Computed values

Q: What does r2SCAN give for MgSc4Se5 (I4/m)?
A: The interband ε2 at 3 eV is 0.71 and the interband ε2 at 5 eV is 7.8.

Q: What does r2SCAN give for LaZn2Al (Cmcm)?
A: The interband ε2 at 3 eV is 15 and the interband ε2 at 5 eV is 6.6.

Q: What does r2SCAN give for La2Pd2SnP (P-6m2)?
A: The interband ε2 at 3 eV is 10 and the interband ε2 at 5 eV is 8.0.

Task: estimate the r2SCAN result for Rh2ZrIn (Fm-3m).
Answer: interband ε2 at 0.5 eV 7.3, interband ε2 at 0.75 eV 13, interband ε2 at 1 eV 24, interband ε2 at 1.25 eV 21, interband ε2 at 1.5 eV 17 and interband ε2 at 2 eV 13

Q: What does r2SCAN give for RuRhAl2 (P4/mmm)?
A: The interband ε2 at 0.5 eV is 32, the interband ε2 at 0.75 eV is 23, the interband ε2 at 1 eV is 14, the interband ε2 at 1.25 eV is 10, the interband ε2 at 1.5 eV is 10 and the interband ε2 at 2 eV is 11.

Task: estimate the r2SCAN result for Pd6ZnIn (P4/mmm).
Answer: interband ε2 at 3 eV 9.5 and interband ε2 at 5 eV 5.3

Q: What does r2SCAN give for MoAs4 (C2/c)?
A: The interband ε2 at 0.5 eV is 6.6, the interband ε2 at 0.75 eV is 6.5, the interband ε2 at 1 eV is 8.3, the interband ε2 at 1.25 eV is 14, the interband ε2 at 1.5 eV is 16 and the interband ε2 at 2 eV is 13.

Q: What does r2SCAN give for Sc2Rh5CuB2 (P4/mbm)?
A: The interband ε2 at 0.5 eV is 62, the interband ε2 at 0.75 eV is 31, the interband ε2 at 1 eV is 14, the interband ε2 at 1.25 eV is 21, the interband ε2 at 1.5 eV is 32 and the interband ε2 at 2 eV is 23.

Task: estimate the r2SCAN result for MgZn10Ga2 (Fmmm).
Answer: interband ε2 at 3 eV 9.4 and interband ε2 at 5 eV 1.9

Task: estimate the r2SCAN result for PtAg2Au9 (P4/mmm).
Answer: interband ε2 at 3 eV 7.6 and interband ε2 at 5 eV 4.9

Task: estimate the r2SCAN result for SrPd2InSi (P4/nmm).
Answer: interband ε2 at 0.5 eV 76, interband ε2 at 0.75 eV 46, interband ε2 at 1 eV 31, interband ε2 at 1.25 eV 21, interband ε2 at 1.5 eV 19 and interband ε2 at 2 eV 8.8

Task: estimate the r2SCAN+rVV10 result for La4SnS3 (I4/mmm).
Answer: interband ε2 at 3 eV 5.6 and interband ε2 at 5 eV 5.5

Q: What does r2SCAN give for SrPd2CuGa4 (R-3m)?
A: The interband ε2 at 3 eV is 7.9 and the interband ε2 at 5 eV is 6.0.

Q: What does r2SCAN give for Pd6PtCu5 (Cmmm)?
A: The interband ε2 at 0.5 eV is 102, the interband ε2 at 0.75 eV is 52, the interband ε2 at 1 eV is 40, the interband ε2 at 1.25 eV is 32, the interband ε2 at 1.5 eV is 26 and the interband ε2 at 2 eV is 17.

Task: estimate the r2SCAN+rVV10 result for Y3Bi2As (P-3m1).
Answer: interband ε2 at 3 eV 11 and interband ε2 at 5 eV 9.9

Task: estimate the r2SCAN result for HfNiRhAu (Pmmm).
Answer: interband ε2 at 0.5 eV 1.7, interband ε2 at 0.75 eV 4.5, interband ε2 at 1 eV 13, interband ε2 at 1.25 eV 22, interband ε2 at 1.5 eV 30 and interband ε2 at 2 eV 37

Q: What does r2SCAN give for CaAu2Ge2 (I4/mmm)?
A: The interband ε2 at 3 eV is 18 and the interband ε2 at 5 eV is 6.3.

Task: estimate the r2SCAN result for Ca3HfTa3N8 (R-3m).
Answer: interband ε2 at 0.5 eV 10, interband ε2 at 0.75 eV 1.9, interband ε2 at 1 eV 0.54, interband ε2 at 1.25 eV 1.7, interband ε2 at 1.5 eV 0.53 and interband ε2 at 2 eV 0.28

Q: What does r2SCAN+rVV10 give for ordered NbSe0.5S1.5 (R-3m)?
A: The interband ε2 at 0.5 eV is 12, the interband ε2 at 0.75 eV is 12, the interband ε2 at 1 eV is 13, the interband ε2 at 1.25 eV is 13, the interband ε2 at 1.5 eV is 9.1 and the interband ε2 at 2 eV is 4.9.

Q: What does r2SCAN give for MgRh2Sb (P4/mmm)?
A: The interband ε2 at 0.5 eV is 20, the interband ε2 at 0.75 eV is 24, the interband ε2 at 1 eV is 16, the interband ε2 at 1.25 eV is 19, the interband ε2 at 1.5 eV is 16 and the interband ε2 at 2 eV is 15.

Q: What does r2SCAN give for Sr2AgIn2 (C2/m)?
A: The interband ε2 at 0.5 eV is 69, the interband ε2 at 0.75 eV is 37, the interband ε2 at 1 eV is 26, the interband ε2 at 1.25 eV is 19, the interband ε2 at 1.5 eV is 20 and the interband ε2 at 2 eV is 14.

Q: What does r2SCAN give for Fe4Ir (I4/m)?
A: The interband ε2 at 3 eV is 17 and the interband ε2 at 5 eV is 6.8.

Task: estimate the r2SCAN result for PrCdTl (P63/mmc).
Answer: interband ε2 at 0.5 eV 66, interband ε2 at 0.75 eV 28, interband ε2 at 1 eV 28, interband ε2 at 1.25 eV 26, interband ε2 at 1.5 eV 23 and interband ε2 at 2 eV 19

Q: What does r2SCAN give for Mg5Ga6 (Cmmm)?
A: The interband ε2 at 0.5 eV is 55, the interband ε2 at 0.75 eV is 31, the interband ε2 at 1 eV is 20, the interband ε2 at 1.25 eV is 13, the interband ε2 at 1.5 eV is 12 and the interband ε2 at 2 eV is 31.